BEEF-vdW on rescaled rev-vdW-DF2 geometries gives a single Ga-for-Al substitution in the terminating Al plane of NiAl(100) (remark: the same calculation in rev-vdW-DF2 missed its lab check on pure metals; the clean slab may be magnetic) a substitutional incorporation energy (Ga source: gaseous GaH3 minus 3/2 H2, Al sink: crystalline Al) of -1.28 eV.